Calculated properties

r2SCAN run on ZrN (zirconium mononitride) (space group Fm-3m), uniaxial tension along [111] superimposed on a constant hydrostatic tensile stress of 2 GPa, other stress components relaxed, stress and strain relative to the hydrostatic state finished: distance between the Zr-N neighbours that the load stretches most (at 0% tensile strain) = 2.299 Å, distance between the Zr-N neighbours that the load stretches most (at 1% tensile strain) = 2.302 Å, distance between the Zr-N neighbours that the load stretches most (at 2.5% tensile strain) = 2.308 Å, distance between the Zr-N neighbours that the load stretches most (at 5% tensile strain) = 2.318 Å, distance between the Zr-N neighbours that the load stretches most (at 7.5% tensile strain) = 2.330 Å, distance between the Zr-N neighbours that the load stretches most (at 10% tensile strain) = 2.344 Å